DFT results

According to LDA, monoclinic MoCrSi2 (space group P21) has a N(E) within ~0.2 eV of EF of 0.888 states/eV per atom. According to PBE, a Ga substitutional on Al in tetragonal NiCuAl2 (space group P4/mmm) (dopant: Ga, 6.25%) has a N(E) within ~0.4 eV of EF of 0.237 states/eV per atom. At the WC level, the (11-20) surface of trigonal HfSiC2 (space group P3m1) (10.1 Å thick layer) (remark: doubtful: it includes the strain energy of another functional's geometry) shows a specific surface energy of 1.5 J/m². At the PBEsol level, the (11-20) surface of trigonal AlB2N3 (space group P3m1) (6.9 Å thick layer) shows an E_vac − E_CBM of 3.3 eV. According to r2SCAN, the (001) surface of WGe (space group P213) (7.5 Å film) has a N(E) within ~0.2 eV of EF of 0.468 states/eV per atom. According to r2SCAN+D3(BJ), a two-dimensional crystal of orthorhombic MgSn2O3 (space group Cmme) (number of layers: 1) has a heat of formation of -1.7 eV/atom. According to PBE, the (11-20) surface of ferroelectric LiTaO3 (space group R3c) (5.1 Å thick layer) has a valence band maximum below the vacuum level of 6.3 eV. At the HSE06 level, K3BaSe2Cl (space group P4/mmm) shows a calculated widest band gap in the vicinity of the Fermi level of 1.877 eV and a calculated electronic gap between occupied and empty levels of 1.877 eV. At the PBE level, monoclinic Mg2CdZn2CuO6 (space group Cm) shows a V/N of 13 A^3/atom. According to PBEsol, Ga13C2 (space group R-3m) (remark: doubtful) has a N(E) within ~0.4 eV of EF of 0.249 states/eV per atom. According to PBEsol, the (010) surface of Sc2AlN3 (space group C2/c) (13.9 Å film) has a specific surface energy of 2.7 J/m². At the LDA level, P substituting for C (site 2 of 5) in SiC (space group P3m1) (1 in 20) shows a calculated widest band gap in the vicinity of the Fermi level of 0.797 eV and a calculated electronic gap between occupied and empty levels of 0.000 eV. Measurements on undoped SiC (α (wurtzite), P63mc) find a band gap of 3.3 eV (indirect). At the r2SCAN level, tetragonal Pt2Si (remark: doubtful: it includes the strain energy of another functional's geometry) shows a heat of formation of -0.7 eV/atom. In experiments on it, the formation enthalpy is -213.4 kJ/mol. According to rev-vdW-DF2, the (100) surface of cubic Li2AgCd (space group F-43m) (9.2 Å thick layer) has an E_vac − EF of 4.0 eV. At the AM05 level, a neutral Zr-on-V antisite in C15 ZrV2 (space group Fd-3m) (24-atom cell) shows a N(E) within ~0.4 eV of EF of 1.752 states/eV per atom. At the r2SCAN level, an As substitutional on C (site 1 of 3) in monoclinic Ti6C5N (space group C2/m) (1 in every 15 substituted) shows a N(E) within ~0.4 eV of EF of 0.213 states/eV per atom.